Simulation summary

Formula; Space group; Case; Method; Remark; Result; experiment
Co3LiGa2; P4/mmm; -; r2SCAN meta-GGA; doubtful; "lattice constant a 2.946 Å; lattice constant c 7.962 Å; density 7.767 g/cm³; mean distance to the nearest neighbour 2.445 Å; mean distance from Li to its 8 nearest neighbours 2.399 Å"; -
AgZnPS4; I-4; -; GAM; doubtful: it includes the strain energy of another functional's geometry; formation energy -0.4 eV per atom; -
SrAgZn2In; Imm2; -; r2SCAN meta-GGA; -; "lattice constant a 4.429 Å; lattice constant b 4.441 Å; lattice constant c 11.53 Å; density 6.458 g/cm³; mean distance to the nearest neighbour 2.791 Å; shortest distance between two atoms 2.602 Å"; -
Mn4GeS8; R-3m; neutral Ge_i center, 26-atom cell, from the pure elements; HSE06 hybrid DFT; doubtful: it includes the strain energy of another functional's geometry; formation energy -0.6 eV; -
NbSn2; I4/mcm; -; HSE06 hybrid DFT; -; computed band gap 0.0 eV; NbSn2 (Fddd): band gap = 0 eV (a metal, no gap)
TaMo2; I4/mmm; -; DFT (PBEsol); -; density of states within about 0.4 eV of the Fermi level 0.471 states/eV per atom; -
Ta2NbGe2; P4/mbm; (100) slab, 3.4 Å film; r2SCAN meta-GGA; -; "mean distance to the nearest neighbour 2.697 Å; distance between the film's outermost nuclei 2.344 Å; shortest distance between two atoms 2.663 Å"; -
CsSnFBr2; P21/m; -; PET-MAD-S 1.6 (machine-learned potential); -; "shear modulus (Hill average) 7.59 GPa; Young's modulus (Hill average) 19.59 GPa; Poisson's ratio (Hill average) 0.290; longitudinal speed of sound in a polycrystal 2.385 km/s; transverse speed of sound in a polycrystal 1.297 km/s; elastic Debye temperature 136.2 K"; -
CrPO5; Cc; neutral P_Cr center, 28-atom cell; mBEEF; -; "net spin moment of the cell 3 μB; largest spin moment on one atom 1.272 μB"; -
Li2NbF6; P-31m; (10-10) slab, 12.8 Å film; DFT-LDA; doubtful: it includes the strain energy of another functional's geometry; surface energy 0.5 J/m²; -
BeZnS2; Cm; (010) slab, 5.4 Å film; HSE06 hybrid DFT; -; "mean distance to the nearest neighbour 2.112 Å; distance between the film's outermost nuclei 3.952 Å; shortest distance between two atoms 2.012 Å"; -
Ti2Fe3Pt4; C2/m; -; BEEF-vdW; -; computed band gap 0.0 eV; -
Mg6PtAg2; P-3m1; (10-10) slab, 8.1 Å film; HSE06 hybrid DFT; doubtful: it includes the strain energy of another functional's geometry; surface energy 0.9 J/m²; -
MnNiZn4Cd2; P4/mmm; -; PET-OMat-S (machine-learned potential); -; "shear modulus (Hill average) 27.58 GPa; Young's modulus (Hill average) 72.90 GPa; elastic constant C11 125.9 GPa; elastic constant C12 25.24 GPa; elastic constant C13 57.09 GPa; elastic constant C33 83.78 GPa"; -
CaLa2Ag2Al7; R3m; -; r2SCAN meta-GGA; -; volume 21 Å³ per atom; -
Ir3Sn4; R-3m; (10-11) slab, 10.7 Å film; HISS; -; computed band gap 0.0 eV; -
Zr2Pt4S6AsSe5; P3m1; middle pair; HSE06+D3(BJ); -; density of states within about 0.4 eV of the Fermi level 0.162 states/eV per atom; -
MoAl2; Cmcm; -; PBEsol+DMFT; -; "largest lasting moment of a d shell in the paramagnet 0.063 μB; largest instantaneous moment of a d shell 1.688 μB; mass enhancement of the quasiparticles 1.113"; -
roquesite (CuInS2); -; Ta_In center, 1 in 8; r2SCAN+D3(BJ)-ATM; -; "computed widest gap near the Fermi level 0.407 eV; computed gap between filled and empty levels 0.000 eV"; undoped CuInS2 (tetragonal, I-42d): band gap = 1.5 eV (direct)
TiVSn2S8; P2/m; -; r2SCAN+D3(BJ); -; volume 21 Å³ per atom; -
Ti2Ag; I4/mmm; (100) surface, 5.8 Å film; r2SCAN+D3(BJ); -; work function 3.6 eV; -
Sr3Si5; P31m; neutral H_i center, 24-atom cell; MGGAC; -; density of states within about 0.4 eV of the Fermi level 0.251 states/eV per atom; -
VW2; I4/mmm; -; HSE06 hybrid DFT; -; "density of states within about 0.2 eV of the Fermi level 0.410 states/eV per atom; mean Fermi velocity 7.406 10⁵ m/s"; -
AgAlO2; Pna21; Cu_Al center, 1 in 8; mBEEF; -; "net spin moment of the cell 2 μB; largest spin moment on one atom 0.940 μB"; -
CaPt2Ga2; I4/mmm; -; r2SCAN+rVV10; -; formation energy -0.9 eV per atom; -
LaPt3Sb; I4mm; (100) slab, 6.2 Å film; r2SCAN meta-GGA; -; work function 3.8 eV; -
InAl2Sb3; Cc; (010) slab, 6.7 Å film; DFT (PBEsol); -; ionization potential 4.8 eV; -
TiRuRhAl; F-43m; (110) slab, 10.6 Å film; r2SCAN-L; -; density of states within about 0.2 eV of the Fermi level 0.499 states/eV per atom; -
SnGeSTe; Pm; sheet, 2 layers; DFT-LDA; -; computed smallest direct gap 0.596 eV; -
AuCoS2; R-3m; -; HSE06 hybrid DFT; -; "computed widest gap near the Fermi level 1.250 eV; computed gap between filled and empty levels 1.250 eV"; -
Ag5Se4; I4/m; (101) slab, 11.8 Å film; vdW-DF-C09; -; density of states within about 0.2 eV of the Fermi level 0.395 states/eV per atom; -
AgInGa2; P4/mmm; Li_Ag center, 1 in 8; DFT (PBEsol); doubtful; substitution energy -0.5 eV; -